Compound, Symmetry, Case, Method, Remark, Result
monoclinic ZrO2, P21/c, Re on Zr's site, HSE06 hybrid DFT, -, free-to-bound emission linewidth at room temperature (hole capture in charge state 0) 0.74 eV
zinc-blende GaP, F-43m, O on P's site, HSE06 hybrid DFT, this method missed its lab check on levels, free-to-bound emission linewidth at room temperature (hole capture in charge state 0) 0.33 eV
InAl7N8, "Cm, No. 8", "hafnium-on-aluminum substitution, atomically ordered alloy, substitution at the 4b Wyckoff site, 4 neighbouring N atoms, average site–N distance 1.89 Å", DD-RSH-CAM, a lower state may be missing; this method missed its lab check on levels, free-to-bound emission linewidth at room temperature (hole capture in charge state 0) 0.66 eV
MgAl2O4 spinel, Fd-3m, Li on Mg's site, HSE06 hybrid DFT, a lower state may be missing; not checked against measurements, emission linewidth at room temperature for electron capture by the 0 charge state 0.85 eV
HfZrO4, "Cmmm, No. 65", iron-on-hafnium substitution, HSE06 hybrid DFT, this method missed its lab check on levels, free-to-bound emission linewidth at room temperature (hole capture in charge state -2) 0.69 eV
rutile SnO2, P42/mnm, interstitial Ru, DD-RSH-CAM, a lower state may be missing; this method missed its lab check on levels, emission linewidth at room temperature for electron capture by the +4 charge state 0.62 eV
HfO2, "Pca21, No. 29", silver-on-hafnium substitution, DD-RSH-CAM, -, emission linewidth at room temperature for electron capture by the -2 charge state 0.73 eV
wurtzite GaN, "P63mc, No. 186", cadmium-on-gallium substitution, HSE06 hybrid DFT, may be too deep; not checked against measurements, emission linewidth at room temperature for electron capture by the 0 charge state 0.39 eV
alpha-Ga2O3, "R-3c, No. 167", platinum-on-gallium substitution, HSE06 hybrid DFT, a lower state may be missing, free-to-bound emission linewidth at room temperature (hole capture in charge state 0) 0.79 eV
β-Si3N4, P63/m, Pd on Si's site, HSE06 hybrid DFT, -, emission linewidth at room temperature for electron capture by the -1 charge state 0.63 eV
trigonal YOF, -, carbon-on-oxygen substitution, HSE06 hybrid DFT, -, free-to-bound emission linewidth at room temperature (hole capture in charge state +1) 0.79 eV
zinc-blende InP, "F-43m, No. 216", germanium-on-phosphorus substitution, DD-RSH-CAM, this method missed its lab check on levels, emission linewidth at room temperature for electron capture by the 0 charge state 0.26 eV